With GGA-PBEsol, we obtain for BaSCl (C2/m) (remark: without LO-TO splitting) a highest zone-center phonon frequency of 468 cm-1.
With r²SCAN, we obtain for ZnIrF6 (P-31c) (remark: without LO-TO splitting) a highest zone-center phonon frequency of 648 cm-1.
Calculations on Sr2CdO2I2 (C2/m) with MACE-MPA-0 (machine-learned potential) (remark: without LO-TO splitting) yield a highest zone-center phonon frequency of 478 cm-1.
Calculations on In2Au4SbAs (I4/mmm) with GGA-PBEsol (remark: without LO-TO splitting) yield a highest zone-center phonon frequency of 152 cm-1.
Calculations on HfTaNb (P3m1) with GGA-PBEsol (remark: without LO-TO splitting) yield a highest zone-center phonon frequency of 141 cm-1.
With GGA-PBEsol, we obtain for La2CoAlO6 (R-3) (remark: without LO-TO splitting) a highest zone-center phonon frequency of 744 cm-1.
Calculations on TiSiO4 (F-43m) with SevenNet-l3i5 (machine-learned potential) (remark: without LO-TO splitting) yield a highest zone-center phonon frequency of 1031 cm-1.
Calculations on C6H9N3Se2 (P21) with rVV10 (remark: without LO-TO splitting) yield a highest zone-center phonon frequency of 3178 cm-1.